First-principles data

TiTa(PO4)3 in R3c by r²SCAN (remark: signs depend on the cell's orientation) => piezoelectric constant e15 0.02 C/m², piezoelectric constant e22 0.03 C/m², piezoelectric constant e31 -0.04 C/m², piezoelectric constant e33 -0.07 C/m²
ZnScGaO4 in R3m by r²SCAN (remark: signs depend on the cell's orientation) => piezoelectric constant e15 0.26 C/m², piezoelectric constant e22 0.28 C/m², piezoelectric constant e31 0.18 C/m², piezoelectric constant e33 -0.46 C/m²
orthorhombic BaCaO6Sn2 in Pmn2_1 by r²SCAN (remark: signs depend on the cell's orientation) => piezoelectric constant e15 -0.27 C/m², piezoelectric constant e24 -0.24 C/m², piezoelectric constant e31 0.09 C/m², piezoelectric constant e32 -0.12 C/m², piezoelectric constant e33 -0.50 C/m²
tetragonal HfO8Si2Zr in I-4m2 by r²SCAN (remark: signs depend on the cell's orientation) => piezoelectric constant e15 0.02 C/m², piezoelectric constant e31 0.00 C/m²
Y3MnGaS7 in P63 by r²SCAN and HSE06 (remark: signs depend on the cell's orientation) => piezoelectric constant e14 0.04 C/m², piezoelectric constant e15 0.03 C/m², piezoelectric constant e31 -0.11 C/m², piezoelectric constant e33 -1.21 C/m²
In7RhGeO8 in F-43m by r²SCAN (remark: signs depend on the cell's orientation) => piezoelectric constant e14 -0.47 C/m²
tetragonal As2FeO8Y in I-4m2 by r²SCAN+U and HSE06 (remark: signs depend on the cell's orientation) => piezoelectric constant e15 0.88 C/m², piezoelectric constant e31 -0.04 C/m²
tetragonal Al4CN2O in I-42m by r²SCAN (remark: signs depend on the cell's orientation) => piezoelectric constant e14 -0.35 C/m², piezoelectric constant e36 -0.33 C/m²
SrCoRhO6 in P1 by r²SCAN+U and HSE06 (remark: signs depend on the cell's orientation) => piezoelectric constant e21 -0.01 C/m², piezoelectric constant e22 -0.12 C/m², piezoelectric constant e23 -0.05 C/m², piezoelectric constant e24 0.01 C/m², piezoelectric constant e25 0.20 C/m², piezoelectric constant e26 0.08 C/m²
monoclinic O8V2W in Cm by r²SCAN (remark: signs depend on the cell's orientation) => piezoelectric constant e31 0.14 C/m², piezoelectric constant e32 0.26 C/m², piezoelectric constant e33 -0.99 C/m², piezoelectric constant e35 0.00 C/m²
Cu3NbTe2S2 in Cmm2 by r²SCAN (remark: signs depend on the cell's orientation) => piezoelectric constant e15 0.10 C/m², piezoelectric constant e24 -0.16 C/m², piezoelectric constant e31 -0.03 C/m², piezoelectric constant e32 -0.17 C/m², piezoelectric constant e33 -0.02 C/m²
AgInSeS in Cc by r²SCAN+rVV10 and r²SCAN (remark: signs depend on the cell's orientation) => piezoelectric constant e31 -0.09 C/m², piezoelectric constant e32 0.32 C/m², piezoelectric constant e33 0.13 C/m², piezoelectric constant e35 0.07 C/m²
hexagonal Ba3Fe2O9Ti in P6_3mc by r²SCAN+U and HSE06 (remark: signs depend on the cell's orientation) => piezoelectric constant e15 -0.05 C/m², piezoelectric constant e31 -0.50 C/m², piezoelectric constant e33 -1.82 C/m²
rhombohedral Cu3NbSe3Te in R3m by r²SCAN (remark: signs depend on the cell's orientation) => piezoelectric constant e15 -0.06 C/m², piezoelectric constant e22 -0.11 C/m², piezoelectric constant e31 -0.11 C/m², piezoelectric constant e33 0.06 C/m²
orthorhombic Bi2O6W in Pca2_1 by r²SCAN (remark: signs depend on the cell's orientation) => piezoelectric constant e15 -3.27 C/m², piezoelectric constant e24 0.23 C/m², piezoelectric constant e31 -2.28 C/m², piezoelectric constant e32 -0.99 C/m², piezoelectric constant e33 -3.30 C/m²
monoclinic Cu2MgS2Se2Si in C2 by r²SCAN (remark: signs depend on the cell's orientation) => piezoelectric constant e14 0.13 C/m², piezoelectric constant e16 -0.18 C/m², piezoelectric constant e21 -0.11 C/m², piezoelectric constant e22 -0.03 C/m², piezoelectric constant e23 0.12 C/m², piezoelectric constant e25 0.05 C/m²
GaAl(PO4)2 in C2 by r²SCAN (remark: signs depend on the cell's orientation) => piezoelectric constant e34 0.03 C/m², piezoelectric constant e36 -0.09 C/m²
ferroelectric LiO3Ta in R3c by r²SCAN (remark: signs depend on the cell's orientation) => piezoelectric constant e15 2.93 C/m², piezoelectric constant e22 2.09 C/m², piezoelectric constant e31 0.03 C/m², piezoelectric constant e33 1.67 C/m²; vs expt.: piezoelectric coefficient e15 2.6 C/m² (trigonal, single crystal), piezoelectric coefficient e31 -0.1 C/m² (single crystal), piezoelectric coefficient e33 1.9 C/m² (trigonal, single crystal)
monoclinic SeTeZn2 in Cm by r²SCAN+rVV10 and r²SCAN (remark: signs depend on the cell's orientation) => piezoelectric constant e31 0.00 C/m², piezoelectric constant e32 0.03 C/m², piezoelectric constant e33 0.00 C/m², piezoelectric constant e35 0.01 C/m²
tetragonal AsCuGa2Te2 in I-4m2 by r²SCAN+rVV10 and r²SCAN (remark: signs depend on the cell's orientation) => piezoelectric constant e15 -0.14 C/m², piezoelectric constant e31 -0.14 C/m²
monoclinic Mo2O9Sr3Ti in C2 by r²SCAN+U and PBEsol+U (remark: signs depend on the cell's orientation) => piezoelectric constant e14 -0.23 C/m², piezoelectric constant e16 0.37 C/m², piezoelectric constant e21 0.17 C/m², piezoelectric constant e22 0.69 C/m², piezoelectric constant e23 0.19 C/m², piezoelectric constant e25 -0.07 C/m²
triclinic GaInSSe3Zn in P1 by r²SCAN+rVV10 and r²SCAN (remark: signs depend on the cell's orientation) => piezoelectric constant e11 0.01 C/m², piezoelectric constant e12 0.01 C/m², piezoelectric constant e13 0.01 C/m², piezoelectric constant e14 0.16 C/m², piezoelectric constant e15 0.06 C/m², piezoelectric constant e16 0.01 C/m²
orthorhombic BaGa3LaO7 in Cmm2 by r²SCAN (remark: signs depend on the cell's orientation) => piezoelectric constant e15 -0.32 C/m², piezoelectric constant e24 0.48 C/m², piezoelectric constant e31 0.06 C/m², piezoelectric constant e32 0.31 C/m², piezoelectric constant e33 0.32 C/m²
orthorhombic BaGaLaO4 in P2_12_12_1 by r²SCAN (remark: signs depend on the cell's orientation) => piezoelectric constant e14 0.00 C/m², piezoelectric constant e25 -0.07 C/m², piezoelectric constant e36 0.09 C/m²
C4H7KO6 in Cc by r²SCAN+rVV10 and r²SCAN (remark: signs depend on the cell's orientation) => piezoelectric constant e31 0.12 C/m², piezoelectric constant e32 -0.03 C/m², piezoelectric constant e33 0.40 C/m², piezoelectric constant e35 -0.19 C/m²
orthorhombic Bi2CuKS4 in Cmc2_1 by r²SCAN (remark: signs depend on the cell's orientation) => piezoelectric constant e15 0.35 C/m², piezoelectric constant e24 0.03 C/m², piezoelectric constant e31 0.80 C/m², piezoelectric constant e32 1.39 C/m², piezoelectric constant e33 2.10 C/m²
triclinic GeNiO2 in P1 by r²SCAN+U and HSE06 (remark: signs depend on the cell's orientation) => piezoelectric constant e11 -0.04 C/m², piezoelectric constant e12 1.16 C/m², piezoelectric constant e13 1.36 C/m², piezoelectric constant e14 0.14 C/m², piezoelectric constant e15 0.68 C/m², piezoelectric constant e16 0.02 C/m²
tetragonal Ga2MgTe4 in I-42m by r²SCAN+rVV10 and r²SCAN (remark: signs depend on the cell's orientation) => piezoelectric constant e14 -0.09 C/m², piezoelectric constant e36 -0.14 C/m²
trigonal FeO6SbY in P312 by r²SCAN+U and PBEsol+U (remark: signs depend on the cell's orientation) => piezoelectric constant e14 -0.03 C/m², piezoelectric constant e22 -0.42 C/m²
tetragonal GaPd2SbTi2 in I-42d by r²SCAN (remark: signs depend on the cell's orientation) => piezoelectric constant e14 0.03 C/m², piezoelectric constant e36 0.11 C/m²
tetragonal O4SnZr in I-4m2 by r²SCAN (remark: signs depend on the cell's orientation) => piezoelectric constant e15 -0.01 C/m², piezoelectric constant e31 -0.29 C/m²
cubic BrNaO3 in P2_13 by r²SCAN (remark: signs depend on the cell's orientation) => piezoelectric constant e14 -0.03 C/m²